First-principles data

[harmonic transition-state theory on r2SCAN+rVV10//rev-vdW-DF2] the reaction acac* + CH3OH* → Hacac* + CH3O* on Rh(111), Hacac: acetylacetone (enol), acac: acetylacetonate (remark: the same calculation in rev-vdW-DF2 missed its lab check on barriers; the slab's lower magnetic state isn't used): log10 of the reverse reaction rate per site in s⁻¹ at unit coverages and 300 °C = 10.1
[scalar-relativistic LDA] neutral Sn atom interacting with a neutral Lu atom in vacuum, lowest state found, referenced to the free atoms (remark: not checked against measurements): interatomic potential at 0.4 Å = 7887.8 eV, interatomic potential at 0.45 Å = 5425.1 eV, interatomic potential at 0.5 Å = 3828.7 eV, interatomic potential at 0.6 Å = 2062.2 eV, interatomic potential at 0.7 Å = 1176.2 eV, interatomic potential at 0.8 Å = 688.2 eV